DFT results

| crystal | system | theory | remark | log₁₀ of the net reaction rate per surface site (s⁻¹) at 150 °C, side reactions ignored | log₁₀ of the net reaction rate per surface site (s⁻¹) at 250 °C, side reactions ignored | log₁₀ of the net reaction rate per surface site (s⁻¹) at 350 °C, side reactions ignored |
|---|---|---|---|---|---|---|
| a-SiO2 with an OH site density of 4.1 sites/nm² | reaction [C4H7O2]* + HfCl4 → Cl* + [C4H7O2]HfCl3 at a full inhibitor layer of butanoic acid (bound by nPrCOOH + OH* → C4H7O2* + H2O; 3.4 per nm²), less one molecule per cell,, 1.45 nm² slab cell, gas phase at 10 Pa | transition-state theory on r²SCAN+rVV10 | not checked against measurements; a higher saddle may lie on the way; an unconfirmed saddle; one patch of a glass that a learned potential made; the separated products may be too high; the slab has a lower form; with estimated vibrations | -10.0 | -5.5 | -2.5 |